Computed values

We ran PBEsol on HSE06 geometries on Sr on Zr's site in monoclinic ZrO2 (P21/c) (charge -1, spin 1/2, about C1 symmetry) (remark: this charge is never the stable one) and found that its integrated spin density summed over all O sites is 1.00 electrons, its integrated spin density summed over all Sr sites is 0.02 electrons and its integrated spin density summed over all Zr sites is -0.02 electrons.
We ran HSE on the S-vacancy pair (S_O–V_O) in alpha-quartz silicon(IV) oxide (P3221, no. 154) (defect charge +1, electron spin 1/2, point symmetry ~C1) (remark: this charge is never the stable one) and found that its integrated spin density summed over all O sites is 0.20 electrons, its integrated spin density summed over all S sites is 0.10 electrons and its integrated spin density summed over all Si sites is 0.69 electrons.